{"formula": "dehydrated a-SiO2 (strained, exposed Si sites, 1.4 free OH nm⁻²)", "case": "O atom (in C5HF6O2; bonded to C) of reacted hexafluoroacetylacetone (enol) (split into C5HF6O2 (on Si) and H (on O)), surface coverage 0.69 nm⁻²", "xc": "r²SCAN on r²SCAN+rVV10 geometries", "remark": "one small patch, and a learned potential made the glass; the surface is metastable, as it has a lower form; other products may be lower", "Bader charge of O (ground state) [e]": -1.10, "Bader charge of O (with the core hole, counting its charge) [e]": -0.66, "adsorbate's gain of Bader electrons with the core hole (which overstates the charge transfer)": 0.07}
{"formula": "baddeleyite-type HfO2", "case": "(F_O–N_i) defect complex, q = 0, 3-fold coordinated O site, host O–Hf bond lengths 2.04–2.14 Å", "xc": "DFT (r2SCAN)", "Bader charge of O (one atom 0.7 Å from the defect's centre) [e]": -0.87, "Bader charge of Hf (one atom 1.6 Å from the defect's centre) [e]": 2.61, "Bader charge of O (one atom 2.4 Å from the defect's centre) [e]": -1.29, "Bader charge of Hf (mean over 2 atoms 2.7 Å from the defect's centre, the lower in value of 2 sorts there) [e]": 2.60, "Bader charge of Hf (one atom 2.7 Å from the defect's centre, the higher in value of 2 sorts there) [e]": 2.67, "Bader charge of O (one atom 2.7 Å from the defect's centre) [e]": -1.35}
{"formula": "amorphous Al2O3 with 7.2 OH per nm²", "case": "surface O atom (bonded to H and Al, and to Hf of the adsorbate; 0.5 Å below the adsorbate-free surface's top heavy atom) beside reacted Hf(NEtMe)4 (turned into C12H33HfN4 (with H from the slab, on O)), coverage 0.45 per nm²", "xc": "r²SCAN on r²SCAN+rVV10 geometries", "remark": "one small patch, and a learned potential made the glass; the surface is metastable, as it has a lower form; other products may be lower", "Bader charge of O (ground state) [e]": -1.39, "Bader charge of O (with the core hole, counting its charge) [e]": -0.87}